IrCl(CO)₃* → IrCl(CO)₂* + CO* on NH/Ir(111) (NH precoverage = 5.8 nm⁻²), 1.03 nm² cell by harmonic transition-state theory on rev-vdW-DF2 (remark: this method missed its lab check on clean surfaces' barriers; the layer rearranges into a higher form than its reference, and a lower one may exist; may be too fast, as any rise to the separated fragments isn't counted) → log₁₀ of the reaction probability per gas-surface collision at 300 °C, without blocking by the layer 0.0
the reaction CH3CH2OH* → CH3CH2O* + H* on Mo(110) precovered with 1.8 CH2CHCHCH2 per nm², 1.12 nm² cell by harmonic transition-state theory on optB88-vdW//rev-vdW-DF2 (remark: the same calculation in rev-vdW-DF2 missed its lab check on clean surfaces' barriers; the layer has a lower arrangement that the search missed; any barrier to entering the layer is left out) → log₁₀ of the reaction probability per gas-surface collision at 300 °C, without blocking by the layer 0.0